{"compound": "KTl2GaI4", "space_group": "P2/m", "method": "r2SCAN+rVV10", "electron mass (along [101]) [m_e]": 0.24, "electron mass (along b) [m_e]": 0.28, "electron mass (at 2° from [10−1]) [m_e]": 0.78}
{"compound": "C₃H₃O₃F₄", "space_group": "C2/c", "method": "r2SCAN+rVV10", "electron mass (at 5° from the normal to the bc plane) [m_e]": 2.4, "electron mass (at 5° from c) [m_e]": 9.8, "electron mass (along b) [m_e]": 9.9}
{"compound": "Rb₃HgMn₂Cl₉", "space_group": "P3̄m1", "method": "r2SCAN+U+rVV10", "electron mass (in the ab plane) [m_e]": 0.35, "electron mass (along c) [m_e]": 0.49}
{"compound": "MgMnO₃", "space_group": "Pnma", "method": "r2SCAN+U", "electron mass (along b) [m_e]": 0.62, "electron mass (along c) [m_e]": 1.3, "electron mass (along a) [m_e]": 1.7}
{"compound": "V₃O₂(BO₃)", "space_group": "P2₁2₁2", "method": "r2SCAN+U", "electron mass (along c) [m_e]": 2.2, "electron mass (along a) [m_e]": 4.0, "electron mass (along b) [m_e]": 7.8}
{"compound": "Sr2BiAlO6", "space_group": "P21/c", "method": "r2SCAN", "electron mass (along b) [m_e]": 0.45, "electron mass (at 7° from the normal to the ab plane) [m_e]": 0.54, "electron mass (at 7° from a) [m_e]": 0.58}
{"compound": "FrCuCl6", "space_group": "P-1", "method": "r2SCAN+rVV10", "electron mass (along b) [m_e]": 2.5, "electron mass (at 13° from [10−1]) [m_e]": 38}
{"compound": "TaNbO₂N₂", "space_group": "C2/m", "method": "r2SCAN", "electron mass (along b) [m_e]": 0.56, "electron mass (at 20° from [101]) [m_e]": 2.2, "electron mass (at 16° from [10−1]) [m_e]": 5.6}
{"compound": "Na₃MoO₄F", "space_group": "Pnma", "method": "r2SCAN", "electron mass (along a) [m_e]": 3.8, "electron mass (along b) [m_e]": 7.0}
{"compound": "Rb₂BeMnS₄", "space_group": "Fddd", "method": "r2SCAN+rVV10", "electron mass (along b) [m_e]": 2.6, "electron mass (along a) [m_e]": 4.3, "electron mass (along c) [m_e]": 9.9}
{"compound": "CsEuI₂Cl", "space_group": "P4/mbm", "method": "r2SCAN+rVV10", "electron mass (in the ab plane) [m_e]": 0.41, "electron mass (along c) [m_e]": 2.2}
{"compound": "AlSiS", "space_group": "R-3m", "method": "r2SCAN+rVV10", "electron mass (in the ab plane) [m_e]": 0.55, "electron mass (along c) [m_e]": 0.76}
{"compound": "C₇H₆AuCl₃N₂", "space_group": "Cc", "method": "r2SCAN+rVV10", "electron mass (at 9° from c) [m_e]": 1.9, "electron mass (along b) [m_e]": 4.5, "electron mass (at 9° from the normal to the bc plane) [m_e]": 7.8}
{"compound": "scandium(III) selenite (Sc₂(SeO₃)₃)", "space_group": "P6₃/m", "method": "r2SCAN", "electron mass (in the ab plane) [m_e]": 2.2, "electron mass (along c) [m_e]": 0.71}
{"compound": "monoclinic indium orthovanadate", "space_group": "C2/m", "method": "r2SCAN", "electron mass (at 30° from c) [m_e]": 2.4, "electron mass (along b) [m_e]": 2.7, "electron mass (at 30° from the normal to the bc plane) [m_e]": 15}
{"compound": "C₂₄H₁₂Br₂F₈N₆O₂", "space_group": "P1̄", "method": "r2SCAN+rVV10", "electron mass (at 18° from the normal to the ab plane) [m_e]": 15}
{"compound": "C₈H₁₁N₃O₄Zn", "space_group": "P1̄", "method": "r2SCAN+rVV10", "electron mass (at 19° from [011]) [m_e]": 8.3, "electron mass (at 12° from a) [m_e]": 16, "electron mass (at 19° from [01−1]) [m_e]": 50}
{"compound": "BaAc₂MnS₅", "space_group": "I4/mcm", "method": "r2SCAN+rVV10", "electron mass (in the ab plane) [m_e]": 0.47, "electron mass (along c) [m_e]": 0.82}
{"compound": "Cs2YbIBrCl2", "space_group": "I4mm", "method": "r2SCAN+rVV10", "electron mass (in the ab plane) [m_e]": 0.36, "electron mass (along c) [m_e]": 0.35}
{"compound": "TlSO₂Cl", "space_group": "P2₁", "method": "r2SCAN+rVV10", "electron mass (along b) [m_e]": 2.3, "electron mass (at 6° from [10−1]) [m_e]": 3.0, "electron mass (at 19° from [101]) [m_e]": 10}
{"compound": "LaAg₂Cl₅", "space_group": "C2/c", "method": "r2SCAN+rVV10", "electron mass (along b) [m_e]": 0.57, "electron mass (at 3° from [101]) [m_e]": 0.65, "electron mass (at 19° from [10−1]) [m_e]": 0.86}
{"compound": "PrSeF", "space_group": "P4/nmm", "method": "r2SCAN", "electron mass (in the ab plane) [m_e]": 0.30, "electron mass (along c) [m_e]": 1.0}
{"compound": "(H₃O)Cl·5H₂O", "space_group": "Pbcm", "method": "r2SCAN+rVV10", "electron mass (along b) [m_e]": 0.48, "electron mass (along a) [m_e]": 0.49, "electron mass (along c) [m_e]": 0.51}
{"compound": "C₁₂H₁₉NOZn", "space_group": "P1̄", "method": "r2SCAN+rVV10", "electron mass (at 14° from [1−11]) [m_e]": 4.1, "electron mass (at 20° from the normal to the ac plane) [m_e]": 10}